First-principles data

EuVO4 in I41/amd by optB86b-vdW => formation energy per atom -2.90 eV atom⁻¹